| Crystal | Symmetry | Case | Theory | Remark | Result | measured |
|---|---|---|---|---|---|---|
| orthorhombic GaYN2 | Pmc21 | - | HSE06 with spin-orbit coupling where it matters, over all directions | - | mean electron mass 0.26 electron masses | - |
| YMnIr | Pnma | - | r²SCAN+rVV10 | - | shear modulus 46 GPa; Young's modulus 121 GPa | - |
| rhombohedral ordered Sn0.125Ge0.875Te | R3m | Na dopant on a Ge site | a hydrogen-like model (on r²SCAN+rVV10's band mass) | a hydrogen-like estimate | defect's acceptor level, above the valence-band top 0.00 eV; defect's deepest level, from the nearer band edge 0.00 eV | - |
| Mo3Ni3C | Fd-3m | - | revTPSS | - | volume 11.7 Å³ per atom | - |
| tetragonal Pt3Sc4Li | I4/mmm | (116) slab | r2SCAN | - | work function 3.39 eV | - |
| SrSeO4 | P21/c | - | r2SCAN | - | energy of formation -1.86 eV per atom | formation enthalpy = -1.974 eV/atom (298 K) |
| monoclinic As2Te2S | C2/m | (20-1) slab | r²SCAN+rVV10 | - | surface energy 0.33 J/m² | - |
| triclinic CdGe2O5 | P-1 | - | r2SCAN | - | net moment 0.00 μB per atom | - |
| Li2Sr2HfSe5 | C2/m | - | G0W0@r²SCAN (with r²SCAN's spin-orbit coupling added) | - | calculated least direct gap by G0W0 with spin-orbit coupling 2.38 eV; calculated excess of the least direct gap over the band gap by G0W0 with spin-orbit coupling 0.34 eV | - |
| cubic PtZr26P27 | Fm-3m | - | PBEsol | - | net moment 0.00 μB per atom | - |
| tetragonal Ir2Nb2Pr | I4/mmm | - | r2SCAN | - | shear modulus 57 GPa; Young's modulus 153 GPa | - |
| triclinic TiSr4N4 | P-1 | - | HSE06 | - | volume 18.3 Å³ per atom | - |